Computed values

| Formula | Space group | Theory | Elastic constant C44 [GPa] | Poisson's ratio (Hill average) | Longitudinal speed of sound in a polycrystal [km/s] | Transverse speed of sound in a polycrystal [km/s] | Elastic Debye temperature [K] |
|---|---|---|---|---|---|---|---|
| Cd2Zn4S3Se3 | P3m1 | Stillinger-Weber (force field) | 34.29 | 0.293 | 4.885 | 2.644 | 309.6 |